Q: What does PBEsol give for Ru3Co2Al5 (R-3m)?
A: The energy of formation is -0.64 eV per atom.